DFT-LDA predicts that wurtzite AlN (P63mc) (-1% uniaxial strain along [0001]) has a calculated band gap of 4.62 eV. Measurements on unstrained AlN (2H, P63mc) find a band gap of 6.2 eV (300 K).

r2SCAN meta-GGA predicts that monoclinic Cu2CdSiS2Te2 (C2) ([001] axis strained uniaxially by +2%) has a calculated band gap of 0.93 eV.

HSE06 hybrid DFT gives monoclinic ordered Ge0.75Si0.25 (C2/m) a calculated band gap of 0.98 eV.

DFT (PBEsol) gives MgCd2S3 (P-3m1) (-1.5% biaxial strain in the (0001) plane) a calculated band gap of 0.75 eV.